DFT results

V_O near the a-SiO2/a-InGaZnO4 interface, model 2, 0.4 Å into the amorphous SiO2 from interface 1 by HSE06 (remark: one site in one model; one charge is only metastable; includes a wider rearrangement of the stack; this method missed its lab check) -> transition level above valence band of amorphous InGaZnO4 (0/-1) 4.43 eV, transition level above valence band of amorphous InGaZnO4 (0/-2) 3.89 eV